Crystal; Symmetry; System; Method; Remark; Result; experiment
zinc-blende InP; F-43m; at 2 GPa; GW (G0W0 from PBE); -; calculated band gap 1.38 eV; InP (zincblende, F-43m) at ambient pressure: band gap 1.34 eV (300 K, direct)
TaSiC2; P-4m2; -; PET-OMAD-S (machine-learned potential); -; lowest optical phonon at the zone centre (negative if imaginary) 214.0 cm⁻¹; -
B1 strontium sulfide; -; +2.4% biaxial strain in the (001) plane; PW91; doubtful; mean electron mass 0.42 m_e; -
AlB₂N₂P; I-4m2, no. 119; -2.4% uniaxial strain along [100]; PET-MAD-S 1.6 (machine-learned potential); -; "energy relative to the unstrained cell 6.580 meV/atom; uniaxial stress, positive in tension -9.424 GPa"; -